Within r2SCAN+U, BaLa₃Mn₄O₁₂ (Im3̄m) is found to have an Im ε_inter at ħω = 0.5 eV of 3.6, an Im ε_inter at ħω = 0.75 eV of 2.9, an Im ε_inter at ħω = 1 eV of 2.9, an Im ε_inter at ħω = 1.25 eV of 3.3, an Im ε_inter at ħω = 1.5 eV of 4.1 and an Im ε_inter at ħω = 2 eV of 3.2.
Within r²SCAN, Ca₂Zn₂Si₃ (Cmcm) is found to have an Im ε_inter at ħω = 3 eV of 22 and an Im ε_inter at ħω = 5 eV of 6.6.
RhPt₂ (Immm) was studied in r²SCAN, where its Im ε_inter at ħω = 0.5 eV equals 130, its Im ε_inter at ħω = 0.75 eV equals 97, its Im ε_inter at ħω = 1 eV equals 60, its Im ε_inter at ħω = 1.25 eV equals 48, its Im ε_inter at ħω = 1.5 eV equals 39 and its Im ε_inter at ħω = 2 eV equals 26.
ScMgSn₂ (I4/mmm) was studied in r²SCAN, where its Im ε_inter at ħω = 3 eV equals 16 and its Im ε_inter at ħω = 5 eV equals 8.3.
Within r²SCAN, CaPd4CuSn2 (R-3m) is found to have an Im ε_inter at ħω = 3 eV of 7.3 and an Im ε_inter at ħω = 5 eV of 5.3.
Within r²SCAN, Y2ScPt4Ga3 (P-4m2) is found to have an Im ε_inter at ħω = 3 eV of 8.7 and an Im ε_inter at ħω = 5 eV of 8.5.
Within r²SCAN, Os₂MnAl (Fm3̄m) is found to have an Im ε_inter at ħω = 0.5 eV of 25, an Im ε_inter at ħω = 0.75 eV of 25, an Im ε_inter at ħω = 1 eV of 29, an Im ε_inter at ħω = 1.25 eV of 35, an Im ε_inter at ħω = 1.5 eV of 30 and an Im ε_inter at ħω = 2 eV of 30.
YTi2Ga2 (I4/mmm) was studied in r²SCAN, where its Im ε_inter at ħω = 0.5 eV equals 66, its Im ε_inter at ħω = 0.75 eV equals 42, its Im ε_inter at ħω = 1 eV equals 35, its Im ε_inter at ħω = 1.25 eV equals 20, its Im ε_inter at ħω = 1.5 eV equals 13 and its Im ε_inter at ħω = 2 eV equals 12.
V₂CrFe (P4/mmm) was studied in r²SCAN, where its Im ε_inter at ħω = 0.5 eV equals 32, its Im ε_inter at ħω = 0.75 eV equals 36, its Im ε_inter at ħω = 1 eV equals 33, its Im ε_inter at ħω = 1.25 eV equals 28, its Im ε_inter at ħω = 1.5 eV equals 25 and its Im ε_inter at ħω = 2 eV equals 26.
Within r²SCAN, Zr₂IrGa₈ (P4/mmm) is found to have an Im ε_inter at ħω = 3 eV of 17 and an Im ε_inter at ħω = 5 eV of 12.
Within r2SCAN+rVV10, Y₂Sb₂O (C2/m) is found to have an Im ε_inter at ħω = 3 eV of 11 and an Im ε_inter at ħω = 5 eV of 8.3.
Co₃Ru (I4/mmm) was studied in r²SCAN, where its Im ε_inter at ħω = 0.5 eV equals 69, its Im ε_inter at ħω = 0.75 eV equals 49, its Im ε_inter at ħω = 1 eV equals 42, its Im ε_inter at ħω = 1.25 eV equals 35, its Im ε_inter at ħω = 1.5 eV equals 32 and its Im ε_inter at ħω = 2 eV equals 31.
Within r²SCAN, Ca2NiZn2 (C2/m) is found to have an Im ε_inter at ħω = 3 eV of 5.8 and an Im ε_inter at ħω = 5 eV of 2.6.
RuRh₅ (P4/mmm) was studied in r²SCAN, where its Im ε_inter at ħω = 3 eV equals 18 and its Im ε_inter at ħω = 5 eV equals 3.9.
AuCu3-type ThSn₃ (Pm3̄m) was studied in r²SCAN, where its Im ε_inter at ħω = 3 eV equals 15 and its Im ε_inter at ħω = 5 eV equals 8.6.
Within r²SCAN, Co₅Si₃ (P6₃/mcm) is found to have an Im ε_inter at ħω = 0.5 eV of 45, an Im ε_inter at ħω = 0.75 eV of 22, an Im ε_inter at ħω = 1 eV of 18, an Im ε_inter at ħω = 1.25 eV of 19, an Im ε_inter at ħω = 1.5 eV of 20 and an Im ε_inter at ħω = 2 eV of 19.
Within r²SCAN, FeCoRh (I4mm) is found to have an Im ε_inter at ħω = 0.5 eV of 17, an Im ε_inter at ħω = 0.75 eV of 30, an Im ε_inter at ħω = 1 eV of 37, an Im ε_inter at ħω = 1.25 eV of 37, an Im ε_inter at ħω = 1.5 eV of 34 and an Im ε_inter at ħω = 2 eV of 24.
Within r²SCAN, VW₂Mo (F4̄3m) is found to have an Im ε_inter at ħω = 3 eV of 21 and an Im ε_inter at ħω = 5 eV of 26.
Sc₄AuZn₃ (P4/mmm) was studied in r²SCAN, where its Im ε_inter at ħω = 3 eV equals 11 and its Im ε_inter at ħω = 5 eV equals 7.9.
Sr₄Cu₂Al₃ (C2/m) was studied in r²SCAN, where its Im ε_inter at ħω = 3 eV equals 6.5 and its Im ε_inter at ħω = 5 eV equals 3.7.
Within r2SCAN+rVV10, Y₃PTe₂ (C2/m) is found to have an Im ε_inter at ħω = 0.5 eV of 15, an Im ε_inter at ħω = 0.75 eV of 8.0, an Im ε_inter at ħω = 1 eV of 9.4, an Im ε_inter at ħω = 1.25 eV of 7.8, an Im ε_inter at ħω = 1.5 eV of 9.8 and an Im ε_inter at ħω = 2 eV of 4.0.
Within r²SCAN, VRh₈Ga₂ (C2/m) is found to have an Im ε_inter at ħω = 0.5 eV of 141, an Im ε_inter at ħω = 0.75 eV of 114, an Im ε_inter at ħω = 1 eV of 83, an Im ε_inter at ħω = 1.25 eV of 72, an Im ε_inter at ħω = 1.5 eV of 61 and an Im ε_inter at ħω = 2 eV of 39.
Within r²SCAN, Sc₂ZnIn₃ (Fmmm) is found to have an Im ε_inter at ħω = 3 eV of 18 and an Im ε_inter at ħω = 5 eV of 7.2.
Within r²SCAN, Pd₂ZnBi (P4/mmm) is found to have an Im ε_inter at ħω = 0.5 eV of 36, an Im ε_inter at ħω = 0.75 eV of 35, an Im ε_inter at ħω = 1 eV of 33, an Im ε_inter at ħω = 1.25 eV of 36, an Im ε_inter at ħω = 1.5 eV of 31 and an Im ε_inter at ħω = 2 eV of 20.